Computed values

Formula	System	Functional	Remark	Result
(-111)-oriented monoclinic HfO2 after surface hydroxylation (2.3 × 10¹⁴ terminal and 2.3 × 10¹⁴ bridging OH groups/cm²)	C atom (in C5H5Ru; bonded to H, 2 C and Ru; one of 5 alike) of the adsorbed product of the step O-H* + RuCp2 → O-Ru(C5H5)* + CpH, θ = 0.76 nm⁻²	HSE06 ΔSCF on r2SCAN+rVV10 geometries	its lab check passed, but had no case like this; the product may have lower forms	C 1s core ionization energy (relative to the vacuum level of the surface with no adsorbate, calibrated using one experimental peak) 290.11 eV
bare Mo(110)	C atom (bonded to 3 F and C; C-F 1.34 to 1.36 Å, C-C 1.51 Å) of intact adsorbed hexafluoroacetylacetone (enol), coverage 0.89 per nm²	PBEsol ΔSCF on r2SCAN+rVV10 geometries	its lab check passed, but had no case like this	C 1s XPS peak position on a Fermi-referenced binding-energy scale calibrated with one measured line 291.35 eV